Computed values

Mn23SbO48 (Cmmm) by r2SCAN+U → volume 9.4 Å³ per atom
GaGeLaO5 (Pbam, orthorhombic) by r²SCAN → volume 11.9 Å³ per atom
GeKSb (R3m, rhombohedral) by r2SCAN+rVV10 → volume 31.5 Å³ per atom
Cu3Ga3Zn (R3m, rhombohedral) by r²SCAN → volume 14.1 Å³ per atom
Cs3IS4SiSr (P21/c, monoclinic) by r²SCAN → volume 35.6 Å³ per atom
Ta2NbVIr4Ge4 (I-42m) by r²SCAN → volume 17.5 Å³ per atom
C15 Fe2Y (Fd-3m, cubic) by r²SCAN → volume 16.6 Å³ per atom
F3K2MoNaO3 (R3, rhombohedral) by r2SCAN+rVV10 → volume 14.4 Å³ per atom
CaPb2TeO6 (R3) by HSE → volume 18.3 Å³ per atom
O6SbSn2 (P42/mnm, tetragonal) by r2SCAN+rVV10 → volume 12.5 Å³ per atom
Ge6K7NaSn2 (Pa-3, cubic) by r²SCAN → volume 35.1 Å³ per atom
Fe3TaSb2O12 (Cmmm) by r2SCAN+U → volume 11.1 Å³ per atom
BeN2Zr (P3m1, trigonal) by r²SCAN → volume 10.7 Å³ per atom
C3ScZr2 (Immm, orthorhombic) by r²SCAN → volume 13.0 Å³ per atom
LiPtSb (P63/mmc) by r²SCAN → volume 17.7 Å³ per atom
La2IrSi (Amm2) by r²SCAN → volume 25.3 Å³ per atom